DFT (PBEsol) gives BiPTa2O4Se4 in Cm a mean Bi–neighbor distance (6 nearest neighbors) of 2.675 Å and a mean P–neighbor distance (6 nearest neighbors) of 2.620 Å. DFT (PBE) gives BiSbSeTe2 in Pm, #6 a mean Bi–neighbor distance (6 nearest neighbors) of 3.102 Å. PBE+D3(BJ) gives SnGeBi2Sb2Te8 in Cm a mean Bi–neighbor distance (6 nearest neighbors) of 3.133 Å and a mean Sb–neighbor distance (6 nearest neighbors) of 3.103 Å.